Calculated properties

crystal, symmetry, theory, result
Ba2Au3InAl4, "P-4m2, tetragonal", r2SCAN, Ba 5d PDOS at E_F (states/eV/Ba atom) 0.66; Au 5d PDOS at E_F (states/eV/Au atom) 0.087; In 5s PDOS at E_F (states/eV/In atom) 0.038; In 5p PDOS at E_F (states/eV/In atom) 0.28; Al 3p PDOS at E_F (states/eV/Al atom) 0.57
LaCuSn2, Cmcm, r2SCAN, La 5d PDOS at E_F (states/eV/La atom) 0.38; La 4f PDOS at E_F (states/eV/La atom) 0.096; Cu 3d PDOS at E_F (states/eV/Cu atom) 0.053; Sn 5s PDOS at E_F (states/eV/Sn atom) 0.044; Sn 5p PDOS at E_F (states/eV/Sn atom) 0.17
Ba2Ga4Al, "P21/m, monoclinic", r2SCAN, Ba 5d PDOS at E_F (states/eV/Ba atom) 0.38; Ga 4s PDOS at E_F (states/eV/Ga atom) 0.046; Ga 4p PDOS at E_F (states/eV/Ga atom) 0.29; Al 3p PDOS at E_F (states/eV/Al atom) 0.38
Y4SiBr6, Pbam, r2SCAN+rVV10, Y 4d PDOS at E_F (states/eV/Y atom) 0.75; Si 3p PDOS at E_F (states/eV/Si atom) 0.051; Br 4p PDOS at E_F (states/eV/Br atom) 0.038
Ca2ZrRh4As3, "P-4m2, tetragonal", r2SCAN, Ca 3d PDOS at E_F (states/eV/Ca atom) 0.26; Zr 4d PDOS at E_F (states/eV/Zr atom) 0.76; Rh 4d PDOS at E_F (states/eV/Rh atom) 0.36; As 4s PDOS at E_F (states/eV/As atom) 0.028; As 4p PDOS at E_F (states/eV/As atom) 0.28
Zr4AlN2, "Cmcm, orthorhombic", r2SCAN, Zr 4d PDOS at E_F (states/eV/Zr atom) 0.54; Al 3p PDOS at E_F (states/eV/Al atom) 0.14; N 2p PDOS at E_F (states/eV/N atom) 0.067
ErPdGa, "Pnma, orthorhombic", r2SCAN, Er 5d PDOS at E_F (states/eV/Er atom) 0.59; Pd 4d PDOS at E_F (states/eV/Pd atom) 0.19; Ga 4s PDOS at E_F (states/eV/Ga atom) 0.042; Ga 4p PDOS at E_F (states/eV/Ga atom) 0.62
La2Cu6P3, "P-62m, hexagonal", r2SCAN, La 5d PDOS at E_F (states/eV/La atom) 0.97; La 4f PDOS at E_F (states/eV/La atom) 0.10; Cu 3d PDOS at E_F (states/eV/Cu atom) 0.11; P 3p PDOS at E_F (states/eV/P atom) 0.24
Ca2Ni5Ga4, "Fmmm, orthorhombic", r2SCAN, Ca 3d PDOS at E_F (states/eV/Ca atom) 0.21; Ni 3d PDOS at E_F (states/eV/Ni atom) 0.44; Ga 4s PDOS at E_F (states/eV/Ga atom) 0.046; Ga 4p PDOS at E_F (states/eV/Ga atom) 0.37
MnCoNiAl, "F-43m, cubic", r2SCAN, Mn 3d PDOS at E_F (states/eV/Mn atom) 0.19; Co 3d PDOS at E_F (states/eV/Co atom) 0.17; Ni 3d PDOS at E_F (states/eV/Ni atom) 0.10; Al 3p PDOS at E_F (states/eV/Al atom) 0.19
NbPd5Zn, "P4/mmm, tetragonal", r2SCAN, Nb 4d PDOS at E_F (states/eV/Nb atom) 0.45; Pd 4d PDOS at E_F (states/eV/Pd atom) 0.075; Zn 3d PDOS at E_F (states/eV/Zn atom) 0.005
NbIr5Al4, "P4/mmm, tetragonal", r2SCAN, Nb 4d PDOS at E_F (states/eV/Nb atom) 0.61; Ir 5d PDOS at E_F (states/eV/Ir atom) 0.16; Al 3p PDOS at E_F (states/eV/Al atom) 0.055